Simulation summary

Compound & Space group & System & Theory & Work function φ [eV] \\
\hline
Mg$_3$IrCu$_2$ (10-10) & P-3m1 & 3.8 Å thick film & DFT (LDA) & 3.3 \\
Y$_2$ScAu (0 1 0) & Imm2 & 10.2 Å thick film & DFT-r2SCAN & 3.3 \\
Zr4Sb2AsP & P-3m1 & (11-20) surface, 5.7 Å film & DFT-r2SCAN & 4.0 \\
La2CoSi & R3m & (11-20) surface, 10.1 Å film & MVS & 2.8 \\
YRu$_2$GeSi (1 0 0) & I4mm & 4.2 Å thick film & DFT-r2SCAN & 4.4 \\
Ni$_2$AgCuIn$_2$ (11-20) & P3m1 & 8.7 Å thick film & BLYP & 4.1 \\
Hf$_2$Ni$_3$CuAl$_2$ (11-20) & P3m1 & 10.2 Å thick film & r2SCAN+rVV10 & 4.6 \\
Co3AuSn2 & P-3m1 & (10-10) surface, 3.7 Å film & DFT-PBEsol & 4.4 \\
HfCoGe (0 0 1) & Pnma & 7.1 Å thick film & DFT (LDA) & 4.1 \\
IrCuZnGa & - & (100) slab, approximately 10 Å thick, with Li on the outermost Cu sites & HSEsol & 4.2 \\
Fe$_2$Al (0001) & P-3m1 & 7.6 Å thick film & DFT-r2SCAN & 3.9 \\
Hf2MnIn & P4/mmm & (110) surface, 6.6 Å film & v2-sregTM & 4.5 \\
MnCo5Zn2 & I4/mmm & (100) surface, 8.0 Å film & DFT-r2SCAN & 4.7 \\
Y$_3$Sc$_7$ (0 1 0) & C2/m & 7.0 Å thick film & DFT-PBEsol & 3.1 \\
BaPdZn$_2$ (0 0 1) & Cmcm & 11.3 Å thick film & r2SCAN+SOC & 3.5 \\
Y$_2$PtAg (1 1 0) & P4/mmm & 9.9 Å thick film & DFT-PBEsol & 3.2 \\